Simulation summary

Compound; Symmetry; System; Functional; Result
Rb2LiNiF6; Fm-3m; -; DFT-PBEsol; calculated band gap 0.00 eV
CdSnBi2; Fm-3m; at 6 GPa; MS-PBEl; cell volume per atom 25.6 Å^3/atom